With r2SCAN, we obtain for a substitutional carbon impurity at the oxygen site in rock-salt MgO (ground-state configuration in each charge state) (remark: not checked against measurements) a triply degenerate eigenvalue of the elastic dipole tensor (q = -2, EF = Ev, > 0 for dilatation of the crystal) of 16.2 eV.

With r2SCAN+rVV10, we obtain for the reaction Ru(C6H6)(chd) → C12H13Ru* + H* (by C-H scission, and then H2O leaves to the gas, taking the surface's OH with it; Ru(C6H6)(chd) = (benzene)(1,3-cyclohexadiene)ruthenium) on Cu2O(100) model of the Cu native oxide, with 5.6 bridging OH sites per nm² (A = 1.43 nm² per cell) (remark: this method missed its lab check on barriers; a lower path may exist) a transition-state energy relative to the adsorbed state of 1.58 eV and an ETS − E(separated reactants) of 0.59 eV.

With HSE06-D3(BJ)//r2SCAN+rVV10, we obtain for the reaction [C4H10O3P]H* + HfCl4 → [C4H10O3P]HfCl3* + HCl at a full inhibitor layer of butylphosphonic acid (bound by BuPO3H2 + OH* → PC4H10O3* + H2O; 3.4 per nm²) on amorphous TiO2 with 4.1 OH per nm² (1.46 nm² cell) (remark: not checked against measurements; one patch of a glass that a learned potential made) a reaction energy from the separated reactants to the separated products of -0.86 eV.

With B3LYP-D4/C-PCM, we obtain for the first intermediate in the aqueous cleavage of the Ge-O bond of Ge(OH)2F-OSiH3 (a cluster model of SiGe's oxide) by HF with H3O⁺ (3 further explicit waters, etchant at 1 mol/L, its parts already together, associative path; at this point: adduct) a Ge–O_LG distance (LG: leaving group) of 1.815 Å.

Calculations on the gas-phase reaction [GaMeCl2]2 → 2 GaMeCl2 with r2SCAN-D4//PBE0-D3(BJ) yield a ΔH_diss(298 K) of 104.0 kJ/mol.

Calculations on the ligand exchange [Ti(OH)4(H2O)2] + CH3O3S⁻ + H⁺ → [Ti(CH3O3S)(OH)3(H2O)2] + H2O in water (ligand, in any protonation state: methanesulfonate) with r2SCAN-D4/SMD//B3LYP-D4 with 12 explicit outer waters (remark: not checked against measurements, and ωB97M-V/SMD's mean absolute error on binding constants is 1.8 log units) yield a decimal logarithm of the equilibrium constant K at 25 °C of 5.0.

Calculations on a single O2 molecule interacting with a perfect freestanding hexagonal SiO2 bilayer with RPBE-D3(0) on r2SCAN+rVV10 geometries (remark: r2SCAN+rVV10 missed its lab check on the few such cases measured) yield a physical adsorption energy (negative = energetically favorable) of -0.099 eV and an energy change from the free gas to the well inside the opening of 0.063 eV.

With harmonic transition-state theory on rev-vdW-DF2, we obtain for the reaction B2* → 2 B* on Ni/Si-terminated NiSi(111) (remark: this method missed its lab check on barriers; the saddle has no imaginary mode on a rigid slab; the barrier may be too low, as DFT didn't follow the whole path) a log10 of the forward rate constant in s⁻¹ at 200 °C of 7.6, a log10 of the forward rate constant in s⁻¹ at 300 °C of 8.5, a log10 of the forward rate constant in s⁻¹ at 400 °C of 9.1 and a 300 °C reverse rate constant per site at unit coverages, log10(k/s⁻¹) of 3.0.

Calculations on near-interfacial V_O defect containing 2 added F atoms, a-Al2O3 on a-InGaZn4O7 (within non-crystalline Al2O3, 0.7 Å from interface no. 1) with r2SCAN (remark: one site in one model; includes a wider rearrangement of the stack; a lower structure may be missing; not checked against measurements) yield a binding energy relative to 2 separated F interstitials 3.7 Å deep in amorphous Al2O3 (positive for binding), with the Fermi level at the a-InGaZn4O7 VBM of 1.95 eV, an Eb (positive = bound) vs. 2 isolated interstitial F atoms 3.7 Å into a-Al2O3, EF at midgap of a-InGaZn4O7 of 1.95 eV and a binding energy (positive if bound) relative to 2 separate atoms of interstitial F 3.7 Å into the amorphous Al2O3, Fermi level at the CBM of amorphous InGaZn4O7 of 1.95 eV.

With scalar-relativistic r2SCAN, we obtain for a neutral Na atom interacting with a neutral As atom in vacuum (collision: head-on, energy: CM frame, electronic state: lowest found) (remark: not checked against measurements) a closest-approach distance at 1 eV of 1.992 Å, a closest-approach distance at 3 eV of 1.797 Å, a closest-approach distance at 10 eV of 1.472 Å, a closest-approach distance at 30 eV of 1.159 Å, a closest-approach distance at 100 eV of 0.885 Å and a closest-approach distance at 300 eV of 0.671 Å.

With LAK on r2SCAN geometries, we obtain for an O atom (bonded to 4 In at 2.05 to 2.62 Å) in a-InGaZnO (In:Ga:Zn = 10:1:1) (quenched, defect-free, sample ID 3) (remark: such values missed their lab check; a learned potential made the glass) a ¹⁷O QCC (C_Q) of 3.62 MHz.

Calculations on fluorine in an interstitial position in Ta2N (space group P-31m) (p(HF) = p(H2) = 1 bar, assuming no compound formation) with r2SCAN (remark: not checked against measurements) yield a common logarithm of the equilibrium F-to-host atom ratio in solid solution at 100 °C of -36.9, a common logarithm of the equilibrium F-to-host atom ratio in solid solution at 400 °C of -22.8 and a common logarithm of the equilibrium F-to-host atom ratio in solid solution at 800 °C of -16.2.

Calculations on the gas-phase reaction Ge(OEt)4 + NH3 → Ge(NH2)(OEt)3 + EtOH with ωB97M-V//PBE0-D3(BJ) (remark: not checked against measurements) yield a reaction enthalpy ΔHr at T = 298 K of 27.2 kJ/mol, a ΔG (298 K, 1 bar) of 16 kJ/mol, a ΔG (500 K, 1 bar) of 7 kJ/mol and a ΔG (700 K, 1 bar) of -4 kJ/mol.

Calculations on the second transition state in the aqueous cleavage of the Si-C bond of Si(OH)3-CH=CH2 (a cluster model of a low-k film, as made or after a plasma) by F⁻ (3 further explicit waters, etchant at 1 mol/L, associative path; at this point: Si-C breaks and 2 H transfers) with ωB97M-V/SMD//B3LYP-D4 yield a bond order (Wiberg) of the Si–C linkage to the departing fragment of 0.20, an IAO partial charge of the central Si of 1.92 e and an IAO charge on the leaving C of -0.62 e.

With PBEsol, we obtain for Mo at the Σ5 symmetric tilt grain boundary on the (310) plane with [001] tilt axis in fcc Rh (solute coverage of one atom per 0.91 nm²) (remark: only its sign in r2SCAN was checked against measurements) a Rice-Wang change in cleavage work per impurity atom (negative when embrittling), impurity at its minimum-energy site on either cleaved surface of -0.12 eV.

With r2SCAN, we obtain for interstitial Ga in beta-Ga2O3 (space group C2/m) (net spin 1 μB at charge +2 and 0 μB at charge +1) (remark: one charge is never the lowest (negative U); this method missed its lab check) a (2+/+) charge transition level above the VBM of 2.63 eV and a (2+/+) charge transition level below the CBM of 0.39 eV.

With HSE06, we obtain for near-interfacial V_O defect containing 2 added H atoms, a-Al2O3 on a-InGa3Zn2O8 (within non-crystalline InGa3Zn2O8, 1.1 Å from interface no. 1) (remark: one site in one model; a metastable level; this method missed its lab check) an ε(+1/0) − E_VBM, a-InGa3Zn2O8 of 1.49 eV.

With LDA, we obtain for zincblende Al0.67Sc0.33N doped with O on 6.25% of anion sites and compensated by vacancies on 2.08% of cation sites (fully relaxed Al31Sc16N45O3 supercell, one special quasi-random structure) (remark: not checked against measurements) an a lattice parameter of 4.493 Å.

Calculations on a substitutional antimony impurity at the sulfur site in hawleyite (CdS) with HSE06 yield a closest antimony–cadmium distance, charge state 0 of 2.71 Å and a displacement of Sb from the lattice site in charge state 0 of 0.02 Å.

Calculations on a bilayer of α-In2Se3-type In2S3 (fourfold side down) on α-In2Se3-type In2S3 (fourfold side up) sliding from AcBbA BcCaB to AcBbA CaAbC stacking (sites labeled bottom to top, uppercase for anions and lowercase for cations) with LDA (remark: the same calculation in r2SCAN+rVV10 missed its lab check; a layer's own planes slip at some shifts, so it may keep its form only by symmetry) yield a shear DW width (FK model) of 3.41 nm.

With PBEsol on r2SCAN+rVV10 geometries, we obtain for a substrate-free Hf0.5Zr0.5O2 film 6 cation layers thick, cut parallel to the (010) plane of the monoclinic P21/c crystal (ordered in alternate Hf and Zr planes, surface peroxide formed by adding 1 O per face to a 27 Å² cell) (remark: not checked against measurements) a surface energy γ (mean of both faces, relative to the crystal and free O2 at 0 K) of 1.27 J m⁻², an E_rel w.r.t. monoclinic P21/c bulk and O2(g) at 0 K of 350.8 meV per cation, a ΔE_rxn for bare film + O2 → surface peroxide, per O added (negative if exothermic) of -0.209 eV and a size of the vacuum-level shift from one face to the other of 0.01 eV.

With r2SCAN+rVV10, we obtain for single tin atom on free-standing graphene with a V6 hexavacancy (one ring) (adatom at its adsorption site, supercell with 66 sheet atoms) a work function on the adatom side of the sheet of 4.45 eV.

With HSE06 (relaxed in HSE06), we obtain for interstitial O in a-InGaZnO4 cooled at a rate of 270 K ps⁻¹ (at a site where it rests at charge 0 as a peroxide ion, with O bonded to Ga at 1.98 Å, Ga at 2.12 Å, and O bonded to In at 2.09 Å, In at 2.22 Å) (remark: a learned potential made the glass; not checked against measurements, and a related check on crystals missed; one site in one model; a lower form of another sort isn't counted) an effective electron correlation energy (U) of -1.03 eV.

With r2SCAN+rVV10 on rescaled rev-vdW-DF2 geometries, we obtain for outward hydrogen transport at the (10-10)-oriented ruthenium surface (H areal density 1.4 nm⁻², from the energetically preferred site 2.15–4.3 Å below the surface to that in the top 2.15 Å) an overall energy barrier without zero-point correction of 0.75 eV.

With transition-state theory on HSE06-D3(BJ)//r2SCAN+rVV10, we obtain for the reaction [C2H3O2]* + HfCl4 → Cl* + [C2H3O2]HfCl3* at a full inhibitor layer of acetic acid (bound by AcOH + OH* → C2H3O2* + H2O; 6.7 per nm²), less one molecule per cell, on non-crystalline HfO2 with 6.7 surface OH groups per square nanometer (in-plane cell area 1.19 nm², pressure of the gas 10 Pa) (remark: not checked against measurements; an unconfirmed saddle; in the adsorbed product the ligand only bridges to the surface; one patch of a glass that a learned potential made; with estimated vibrations) a log kb (base 10, backward reaction, s⁻¹) at 250 °C of 1.0.

With ωB97M-V without VV10//ωB97X-D3(BJ), we obtain for gaseous TaHCl2 (name: dichlorohydridotantalum) a dipole moment of 0.59 D.

With PBEsol, we obtain for KSn2 (space group P6_3/mmc) (r²SCAN geometry) a vF (Fermi-surface average) of 8.29 ×10⁵ m/s.

With PBEsol on rescaled r2SCAN geometries, we obtain for a freestanding 1-nm-diameter nanowire oriented along the [110] direction of Al (space group Fm-3m) (periodic cell containing 14 atoms) a g(EF), electronic density of states per atom at the Fermi level of 0.660 states/(eV atom).

With HSE06, we obtain for P42/nmc tetragonal ZrO2:N (6.25% of anion sites) with charge-compensating V_O (3.12% of O sites) (Zr32O58N4 supercell, zero stress) (remark: not checked against measurements) a smallest pseudocubic lattice constant of 5.075 Å, a median of the three pseudocubic lattice parameters of 5.087 Å and a length of the longest pseudocubic cell edge of 5.159 Å.

With r2SCAN+rVV10, we obtain for a free-standing (001) film of 4 cation layers cut from polar orthorhombic (Pca21) ZrO2 (polar axis c, with 1 × (OH⁻ added on the positive face and H⁺ added on the negative face) per 27 Å² cell) (remark: not checked against measurements; sensitive to the arrangement of H; the k-mesh can miss a band edge) an electron affinity χ of the positively poled surface, referenced to the bulk conduction band minimum of 2.50 eV and an EA (bulk band edge, negative polar face) of 2.56 eV.

With dielectric-dependent range-separated hybrid r2SCAN, we obtain for S-site Pd in free-standing 1T-SnS2 single layer (remark: the same atoms are lower as another defect; such values missed their lab check) a (2+/+) charge transition level above the VBM of 0.88 eV, a (2+/+) charge transition level below the CBM of 2.70 eV and a (+2/+1) charge transition level relative to the vacuum level of -7.14 eV.

Calculations on one Fe atom on free-standing monolayer h-BN with a four-atom hole (one B and its three neighbours) (where it lands) with r2SCAN+rVV10 (remark: this method missed its lab check) yield a perpendicular distance from the mid-plane of the sheet of 0.00 Å.